Crystal & Case & Theory & Remark & Result \\
\hline
amorphous In-Ga oxide (In:Ga = 1:1) & O atom (bonded to 1 In and 2 Ga; 3.54 Å from the defect) at an O vacancy with one H 4.3 Å away (charge -1; as H on metal; the missing O was bonded to 1 In and 2 Ga; the metals nearest to the vacant site are Ga at 1.6 Å, Ga at 1.7 Å, In at 1.8 Å, Ga at 2.7 Å and Ga at 4.2 Å) & r²SCAN & not checked against measurements; a learned potential made the glass; metals trap two of the electrons, and in HSE06 such forms are almost never as stable as charge +1; without the cell's charged background, about 0.2 eV higher per unit of positive charge; with the core hole its sign may differ & initial-state O 1s core-level binding energy shift relative to the O average in the defect-free film 0.12 eV; initial-state O 1s core-level binding energy shift relative to the same atom in the defect-free structure 0.07 eV \\
amorphous In-Zn oxide (In:Zn = 1:5) & O atom (bonded to 2 In and 2 Zn; 3.07 Å from the defect) at an O vacancy (charge 0; the missing O was bonded to 4 Zn; nearest metals Zn at 1.7 Å, Zn at 1.7 Å, Zn at 1.8 Å, Zn at 2.4 Å and Zn at 3.2 Å) & r²SCAN & not checked against measurements; a learned potential made the glass; with the core hole its sign may differ & initial-state O 1s core-level binding energy shift relative to the O average in the defect-free film 0.23 eV; initial-state O 1s core-level binding energy shift relative to the same atom in the defect-free structure 0.05 eV \\
amorphous In-Ga-Zn-O (In:Ga:Zn = 3:2:1) & O atom (bonded to 2 In and 1 Ga; 3.92 Å from the defect) at an O vacancy (charge 0; the missing O was bonded to 1 In, 1 Ga and 1 Zn; nearest metals Zn at 2.1 Å, In at 2.3 Å, Ga at 2.5 Å, Ga at 2.6 Å and Zn at 3.2 Å) & r²SCAN & not checked against measurements; a learned potential made the glass; with the core hole its sign may differ & initial-state O 1s core-level binding energy shift relative to the O average in the defect-free film -0.34 eV; initial-state O 1s core-level binding energy shift relative to the same atom in the defect-free structure 0.13 eV \\
amorphous In-Ga-Zn-O (In:Ga:Zn = 1:3:2) & O atom (bonded to 1 In, 1 Ga and 2 Zn; 3.05 Å from the defect) at an O vacancy (charge +2; the missing O was bonded to 1 In and 2 Ga; nearest metals In at 2.2 Å, Ga at 2.4 Å, Ga at 2.8 Å, Ga at 2.9 Å and Zn at 3.0 Å) & r²SCAN & not checked against measurements; a learned potential made the glass; without the cell's charged background, about 0.2 eV higher per unit of positive charge; with the core hole its sign may differ & initial-state O 1s core-level binding energy shift relative to the O average in the defect-free film -0.04 eV; initial-state O 1s core-level binding energy shift relative to the same atom in the defect-free structure 0.03 eV \\
amorphous ternary oxide containing indium and gallium in a mole ratio of 1 to 5 & O atom (bonded to 1 In and 2 Ga; 1.77 Å from the defect) at interstitial H (charge +1; as a hydroxyl; nearest metals Ga at 2.3 Å, Ga at 2.5 Å, Ga at 2.6 Å, Ga at 2.7 Å and Ga at 2.9 Å) & r²SCAN & not checked against measurements; a learned potential made the glass; without the cell's charged background, about 0.2 eV higher per unit of positive charge; with the core hole its sign may differ & initial-state O 1s core-level binding energy shift relative to the O average in the defect-free film 0.28 eV; initial-state O 1s core-level binding energy shift relative to the same atom in the defect-free structure 0.44 eV \\
amorphous ternary oxide containing gallium and zinc in a mole ratio of 2 to 1 & O atom (bonded to 4 Ga; to 3 Ga without the defect; 3.50 Å from the defect) at an O vacancy (charge +2; the missing O was bonded to 3 Ga; nearest metals Ga at 1.9 Å, Ga at 1.9 Å, Ga at 2.1 Å, Ga at 3.2 Å and Zn at 3.5 Å) & r²SCAN & not checked against measurements; a learned potential made the glass; includes a lasting rearrangement of the glass; without the cell's charged background, about 0.2 eV higher per unit of positive charge; with the core hole its sign may differ & initial-state O 1s core-level binding energy shift relative to the O average in the defect-free film 0.81 eV; initial-state O 1s core-level binding energy shift relative to the same atom in the defect-free structure 0.39 eV \\
amorphous In-Ga oxide (In:Ga = 1:2) & O atom (bonded to 3 Ga; 2.90 Å from the defect) at an O vacancy holding one H (charge -1; as H on metal; the missing O was bonded to 1 In and 2 Ga; nearest metals Ga at 1.7 Å, Ga at 1.9 Å, In at 2.2 Å, In at 3.2 Å and Ga at 3.5 Å) & r²SCAN & not checked against measurements; a learned potential made the glass; the structure isn't a minimum in HSE06; metals trap two of the electrons, and in HSE06 such forms are almost never as stable as charge +1; without the cell's charged background, about 0.2 eV higher per unit of positive charge; with the core hole its sign may differ & initial-state O 1s core-level binding energy shift relative to the O average in the defect-free film 0.42 eV; initial-state O 1s core-level binding energy shift relative to the same atom in the defect-free structure 0.04 eV \\
amorphous InGaZnO4 of low density (5.24 g/cm³) & O atom (bonded to 1 Ga and 2 Zn; 3.65 Å from the defect) at an O vacancy (charge +2; the missing O was bonded to 1 In, 1 Ga and 1 Zn; nearest metals Ga at 2.4 Å, In at 2.5 Å, Zn at 2.6 Å, Ga at 2.8 Å and Zn at 3.3 Å) & r²SCAN & not checked against measurements; a learned potential made the glass; without the cell's charged background, about 0.2 eV higher per unit of positive charge; with the core hole its sign may differ & initial-state O 1s core-level binding energy shift relative to the O average in the defect-free film 0.26 eV; initial-state O 1s core-level binding energy shift relative to the same atom in the defect-free structure 0.31 eV \\
amorphous In-Zn oxide (In:Zn = 5:1) & O atom (neighbours In at 2.08 Å (which has 5 O), In at 2.14 Å (6 O), In at 2.21 Å (6 O), In at 2.30 Å (6 O)), defect-free, quenched sample 5 & r²SCAN & not checked against measurements; a learned potential made the glass & initial-state O 1s core-level binding energy shift relative to the O average in the defect-free film 0.18 eV \\
amorphous ternary oxide containing gallium and zinc in a mole ratio of 1 to 5 & O atom (bonded to 3 Ga; 2.70 Å from the defect) at an O vacancy (charge 0; the missing O was bonded to 2 Ga and 1 Zn; nearest metals Ga at 1.5 Å, Ga at 1.5 Å, Zn at 2.1 Å, Zn at 3.0 Å and Zn at 3.4 Å) & r²SCAN & not checked against measurements; a learned potential made the glass; with the core hole its sign may differ & initial-state O 1s core-level binding energy shift relative to the O average in the defect-free film 0.31 eV; initial-state O 1s core-level binding energy shift relative to the same atom in the defect-free structure -0.02 eV \\
amorphous In-Ga-Zn-O (In:Ga:Zn = 2:3:1) & O atom (bonded to 1 In and 2 Ga; 3.44 Å from the defect) at an O vacancy holding one H (charge +1; as H on metal; the missing O was bonded to 3 In; nearest metals In at 2.0 Å, In at 2.1 Å, In at 2.4 Å, Ga at 3.1 Å and Zn at 3.3 Å) & r²SCAN & not checked against measurements; a learned potential made the glass; without the cell's charged background, about 0.2 eV higher per unit of positive charge; with the core hole its sign may differ & initial-state O 1s core-level binding energy shift relative to the O average in the defect-free film -0.51 eV; initial-state O 1s core-level binding energy shift relative to the same atom in the defect-free structure -0.07 eV \\
amorphous ternary oxide containing gallium and zinc in a mole ratio of 1 to 1 & O atom (neighbours Ga at 1.75 Å (which has 3 O), Zn at 1.89 Å (4 O), Zn at 1.91 Å (4 O); 3.47 Å from the defect) at an O vacancy (charge +2; the missing O was bonded to 2 Ga and 1 Zn; nearest metals Zn at 2.0 Å, Ga at 2.2 Å, Ga at 2.9 Å, Zn at 3.3 Å and Ga at 3.5 Å) & r²SCAN & not checked against measurements; a learned potential made the glass; without the cell's charged background, about 0.2 eV higher per unit of positive charge; with the core hole its sign may differ & initial-state O 1s core-level binding energy shift relative to the O average in the defect-free film 0.85 eV; initial-state O 1s core-level binding energy shift relative to the same atom in the defect-free structure 0.93 eV \\
amorphous In-Ga-Zn-O (In:Ga:Zn = 2:1:2) & O atom (bonded to 2 In and 1 Ga; 3.95 Å from the defect) at interstitial H (charge -1; as a hydroxyl; nearest metals In at 2.7 Å, Zn at 2.7 Å, Zn at 2.7 Å, Ga at 2.9 Å and Zn at 3.0 Å) & r²SCAN & not checked against measurements; a learned potential made the glass; metals trap two of the electrons, and in HSE06 such forms are almost never as stable as charge +1; includes a lasting rearrangement of the glass; without the cell's charged background, about 0.2 eV higher per unit of positive charge; with the core hole its sign may differ & initial-state O 1s core-level binding energy shift relative to the O average in the defect-free film -0.08 eV; initial-state O 1s core-level binding energy shift relative to the same atom in the defect-free structure -0.10 eV \\
amorphous In-Ga-Zn-O (In:Ga:Zn = 1:2:1) & O atom (bonded to 1 In, 1 Ga and 1 Zn; 2.54 Å from the defect) at interstitial H (charge -1; as H on metal; nearest metals Zn at 1.6 Å, Ga at 1.9 Å, Ga at 3.0 Å, Ga at 3.1 Å and Ga at 3.2 Å) & r²SCAN & not checked against measurements; a learned potential made the glass; usually not the lowest form at this charge; without the cell's charged background, about 0.2 eV higher per unit of positive charge; with the core hole its sign may differ & initial-state O 1s core-level binding energy shift relative to the O average in the defect-free film -0.50 eV; initial-state O 1s core-level binding energy shift relative to the same atom in the defect-free structure -0.39 eV \\
amorphous In-Ga-Zn oxide (In:Ga:Zn = 1:4:1) & O atom (bonded to 1 In and 2 Ga; 3.27 Å from the defect) at an O vacancy (charge 0; the missing O was bonded to 1 In, 1 Ga and 2 Zn; nearest metals Zn at 1.7 Å, In at 1.7 Å, Zn at 1.8 Å, Ga at 2.4 Å and Ga at 3.6 Å) & r²SCAN & not checked against measurements; a learned potential made the glass; with the core hole its sign may differ & initial-state O 1s core-level binding energy shift relative to the O average in the defect-free film 0.06 eV; initial-state O 1s core-level binding energy shift relative to the same atom in the defect-free structure -0.06 eV \\
amorphous ternary oxide containing indium and gallium in a mole ratio of 2 to 1 & O atom (bonded to 2 In and 1 Ga; 3.94 Å from the defect) at an O vacancy holding one H (charge +1; as H on metal; the missing O was bonded to 4 In; nearest metals In at 2.1 Å, In at 2.1 Å, In at 2.4 Å, In at 2.5 Å and Ga at 3.4 Å) & r²SCAN & not checked against measurements; a learned potential made the glass; without the cell's charged background, about 0.2 eV higher per unit of positive charge; with the core hole its sign may differ & initial-state O 1s core-level binding energy shift relative to the O average in the defect-free film -0.18 eV; initial-state O 1s core-level binding energy shift relative to the same atom in the defect-free structure 0.12 eV \\
amorphous In-Ga-Zn-O (In:Ga:Zn = 3:1:1) & O atom (bonded to 3 In and 1 Ga; 3.02 Å from the defect) at an O vacancy holding one H (charge +1; as H on metal; the missing O was bonded to 3 In and 1 Zn; nearest metals In at 2.1 Å, In at 2.2 Å, Zn at 2.6 Å, In at 2.7 Å and Zn at 2.9 Å) & r²SCAN & not checked against measurements; a learned potential made the glass; without the cell's charged background, about 0.2 eV higher per unit of positive charge; with the core hole its sign may differ & initial-state O 1s core-level binding energy shift relative to the O average in the defect-free film 0.39 eV; initial-state O 1s core-level binding energy shift relative to the same atom in the defect-free structure 0.07 eV \\
amorphous In-Ga-Zn oxide (In:Ga:Zn = 3:1:2) & O atom (bonded to 2 In and 1 Ga; 2.68 Å from the defect) at an O vacancy with one H 2.0 Å away (charge -1; as H on metal; the missing O was bonded to 3 In; the metals nearest to the vacant site are In at 1.7 Å, In at 1.7 Å, In at 2.2 Å, Ga at 3.6 Å and Ga at 3.6 Å) & r²SCAN & not checked against measurements; a learned potential made the glass; metals trap two of the electrons, and in HSE06 such forms are almost never as stable as charge +1; without the cell's charged background, about 0.2 eV higher per unit of positive charge; with the core hole its sign may differ & initial-state O 1s core-level binding energy shift relative to the O average in the defect-free film -0.42 eV; initial-state O 1s core-level binding energy shift relative to the same atom in the defect-free structure -0.30 eV \\
amorphous In-Ga-Zn-O (In:Ga:Zn = 1:1:2) & O atom (bonded to 2 In and 2 Zn; 2.60 Å from the defect) at interstitial H (charge -1; as a hydroxyl; nearest metals Zn at 2.4 Å, Zn at 2.4 Å, Zn at 2.5 Å, Zn at 2.8 Å and In at 2.9 Å) & r²SCAN & not checked against measurements; a learned potential made the glass; it may ionize in a larger cell; metals trap two of the electrons, and in HSE06 such forms are almost never as stable as charge +1; includes a lasting rearrangement of the glass; without the cell's charged background, about 0.2 eV higher per unit of positive charge; with the core hole its sign may differ & initial-state O 1s core-level binding energy shift relative to the O average in the defect-free film 0.18 eV; initial-state O 1s core-level binding energy shift relative to the same atom in the defect-free structure 0.00 eV \\
amorphous In-Ga-Zn-O (In:Ga:Zn = 5:1:6) & O atom (bonded to 1 In, 1 Ga and 1 Zn; 2.80 Å from the defect) at interstitial H (charge -1; as H on metal; nearest metals In at 1.8 Å, Ga at 2.2 Å, Zn at 2.6 Å, Zn at 2.7 Å and Ga at 2.9 Å) & r²SCAN & not checked against measurements; a learned potential made the glass; usually not the lowest form at this charge; without the cell's charged background, about 0.2 eV higher per unit of positive charge; with the core hole its sign may differ & initial-state O 1s core-level binding energy shift relative to the O average in the defect-free film 0.35 eV; initial-state O 1s core-level binding energy shift relative to the same atom in the defect-free structure 0.07 eV \\
amorphous Ga-Zn oxide (Ga:Zn = 1:2) & O atom (bonded to 1 Ga and 3 Zn; 2.59 Å from the defect) at interstitial H (charge +1; as a hydroxyl; nearest metals Zn at 2.3 Å, Zn at 2.4 Å, Ga at 2.6 Å, Zn at 2.7 Å and Zn at 3.1 Å) & r²SCAN & not checked against measurements; a learned potential made the glass; includes a lasting rearrangement of the glass; without the cell's charged background, about 0.2 eV higher per unit of positive charge; with the core hole its sign may differ & initial-state O 1s core-level binding energy shift relative to the O average in the defect-free film 0.43 eV; initial-state O 1s core-level binding energy shift relative to the same atom in the defect-free structure 0.12 eV \\
amorphous ternary oxide containing indium and zinc in a mole ratio of 2 to 1 & O atom (bonded to 1 In and 2 Zn; 3.65 Å from the defect) at an O vacancy with one H 3.8 Å away (charge -1; as H on metal; the missing O was bonded to 3 In and 1 Zn; the metals nearest to the vacant site are Zn at 1.8 Å, In at 1.8 Å, In at 2.2 Å, Zn at 2.9 Å and In at 3.2 Å) & r²SCAN & not checked against measurements; a learned potential made the glass; it may ionize in a larger cell; metals trap two of the electrons, and in HSE06 such forms are almost never as stable as charge +1; without the cell's charged background, about 0.2 eV higher per unit of positive charge; with the core hole its sign may differ & initial-state O 1s core-level binding energy shift relative to the O average in the defect-free film -0.86 eV; initial-state O 1s core-level binding energy shift relative to the same atom in the defect-free structure -0.29 eV \\
amorphous In-Ga-Zn oxide (In:Ga:Zn = 2:1:3) & O atom (neighbours Ga at 1.81 Å (which has 3 O), Ga at 1.88 Å (5 O), In at 2.12 Å (5 O); 2.1 Å from the defect) at an O vacancy with one H 3.6 Å away (charge -1; as H on metal; the missing O was bonded to 1 In, 2 Ga and 1 Zn; the metals nearest to the vacant site are Ga at 1.3 Å, In at 1.7 Å, Zn at 2.7 Å, Ga at 3.1 Å and Zn at 3.3 Å) & r²SCAN & not checked against measurements; a learned potential made the glass; metals trap two of the electrons, and in HSE06 such forms are almost never as stable as charge +1; without the cell's charged background, about 0.2 eV higher per unit of positive charge; with the core hole its sign may differ & initial-state O 1s core-level binding energy shift relative to the O average in the defect-free film -0.31 eV; initial-state O 1s core-level binding energy shift relative to the same atom in the defect-free structure -0.59 eV \\
amorphous In-Zn oxide (In:Zn = 1:2) & O atom (bonded to 2 In and 2 Zn; 3.10 Å from the defect) at an O vacancy (charge +2; the missing O was bonded to 2 In and 2 Zn; nearest metals Zn at 2.1 Å, Zn at 2.3 Å, In at 2.4 Å, In at 2.4 Å and Zn at 2.8 Å) & r²SCAN & not checked against measurements; a learned potential made the glass; includes a lasting rearrangement of the glass; without the cell's charged background, about 0.2 eV higher per unit of positive charge; with the core hole its sign may differ & initial-state O 1s core-level binding energy shift relative to the O average in the defect-free film -0.14 eV; initial-state O 1s core-level binding energy shift relative to the same atom in the defect-free structure 0.01 eV \\
amorphous In-Ga-Zn oxide (In:Ga:Zn = 10:1:1) & O atom (bonded to 3 In and 1 Ga; 3.95 Å from the defect) at interstitial H (charge +1; as a hydroxyl; nearest metals Zn at 2.5 Å, In at 2.8 Å, In at 2.9 Å, In at 3.0 Å and In at 3.0 Å) & r²SCAN & not checked against measurements; a learned potential made the glass; the structure isn't a minimum in HSE06; includes a lasting rearrangement of the glass; without the cell's charged background, about 0.2 eV higher per unit of positive charge; with the core hole its sign may differ & initial-state O 1s core-level binding energy shift relative to the O average in the defect-free film 0.17 eV; initial-state O 1s core-level binding energy shift relative to the same atom in the defect-free structure -0.36 eV \\